At the HSE06+D3(BJ) level, Br substituting for S (site 1 of 6) in Sb2S3 [P-1] (1 in 24) (remark: doubtful: a missing or small moment may come from starting with too little spin, or none) shows a theoretical width of the largest electronic gap close to E_F of 1.432 eV and a theoretical occupied-unoccupied gap of 0.000 eV. Measurements on undoped Sb2S3 (orthorhombic, Pnma) find a band gap of 1.72 eV (298 K, direct).
At the DFT-PBEsol level, a Cu2Sb3(10-10) slab [R-3c] (8.1 Å slab) shows a D(E) averaged from about 0.2 eV below to about 0.2 eV above E_F of 0.439 states/eV per atom.
At the PET-OMAD-S (machine-learned potential) level, a neutral nitrogen antisite on the carbon site (next to 3 Hf and 3 Ta) in Hf2TaC2N [P3m1] (54-atom host supercell, chemical potentials taken from the elemental phases) shows a formation energy of -1.35 eV.
At the DFT (LDA) level, a BaCu2Sb2Se6(010) slab [P-1] (13.6 Å slab) shows an electron affinity of 4.74 eV.
According to DFT-PBEsol, a neutral silver-site vacancy (site 1 of 2) in CrAu12Ag3 [P4/mmm] (32-atom host supercell, chemical potentials taken from the elemental phases) has a formation energy of 0.75 eV.
At the HISS level, a BaSrCrO4(010) slab [P21/m] (11.5 Å slab) shows an electron affinity of 1.62 eV.
According to OFR2, a substitutional potassium impurity at the strontium site in Sr2Pd6Ge3 [P31m] (sublattice concentration 1/6) (remark: doubtful: it includes the strain energy of another functional's geometry) has a substitution energy E_sub of 2.06 eV.
According to DFT-r2SCAN, a neutral calcium-site vacancy in Ca2Ni3P4 [P-4m2] (36-atom host supercell, chemical potentials taken from the elemental phases) has a formation energy of 3.83 eV.
According to DFT (LDA), a neutral lithium interstitial in CuGaSiSe4 [I-4] (35-atom host supercell, chemical potentials taken from the elemental phases) (remark: doubtful: it includes the strain energy of another functional's geometry) has a formation energy of -0.67 eV.
At the HISS level, Pb6SSe4Te [P1] shows a theoretical width of the largest electronic gap close to E_F of 1.008 eV and a theoretical occupied-unoccupied gap of 1.008 eV.
According to DFT-r2SCAN, a neutral Ti-on-Ru antisite (next to 8 Ru and 4 Ti) in TiNbRu6 [P4/mmm] (32-atom cell) has an average nearest-neighbor outward relaxation at the defect site of 0.043 Å and a maximum change in position of a host atom of 0.190 Å.
According to DFT-PBEsol, a MnAl4(110) slab [I4/m] (8.8 Å slab) has a D(E) averaged from about 0.2 eV below to about 0.2 eV above E_F of 0.544 states/eV per atom, a degree of spin polarisation around E_F of 4.41 % and a largest atomic spin magnetic moment of 1.926 Bohr magnetons.